Simulation summary

At the RPBE ΔSCF on r2SCAN+rVV10 geometries level, an F atom (bonded to B, and to Ti of the surface; one of 2 alike) of intact adsorbed BF3 on pristine TiN(100) (adsorption density 0.86 nm⁻²) (remark: its lab check passed, but had no case like this) shows a core-level F 1s binding energy (from the Fermi level, calibrated to one measured line) of 686.81 eV.
At the PBEsol ΔSCF on r2SCAN+rVV10 geometries level, an F atom (bonded to Mo, and to Ni of the surface) of intact adsorbed MoF6 on pristine NiSi(010) in the Pnma setting with b as the smallest lattice parameter (adsorption density 0.89 nm⁻²) (remark: its lab check passed, but had no case like this; the thin slab distorts; the surface is metastable, as it has a lower form; partly dissociated, with a bond stretched by over 18%; at best metastable, as a reacted form is lower) shows a core-level F 1s binding energy (from the Fermi level, calibrated to one measured line) of 684.45 eV.
According to r2SCAN ΔSCF on r2SCAN+rVV10 geometries, an F atom (bonded to Hf of the surface) of reacted F2 (split into 2 × F (on Hf)) on fluorinated (1̄11) face of monoclinic-phase HfO₂ carrying 18.3 fluorine atoms per square nanometer (adsorption density 0.76 nm⁻²) (remark: its lab check passed, but had no case like this; the surface is metastable, as it has a lower form; other products may be lower) has a core-level F 1s binding energy (from the vacuum level of the adsorbate-free surface, calibrated to one measured line) of 692.43 eV.
At the PBEsol ΔSCF on r2SCAN+rVV10 geometries level, an F atom (bonded to Si of the surface; level with the adsorbate-free surface's top heavy atom) of reacted F2 (split into 2 × F (on Si)) on dried amorphous SiO₂ substrate with exposed, strained silicon sites and 1.4 × 10¹⁴ free OH groups per cm² (adsorption density 0.69 nm⁻²) (remark: its lab check passed, but had no case like this; one small patch, and a learned potential made the glass; the surface is metastable, as it has a lower form; other products may be lower) shows a core-level F 1s binding energy (from the vacuum level of the adsorbate-free surface, calibrated to one measured line) of 692.26 eV.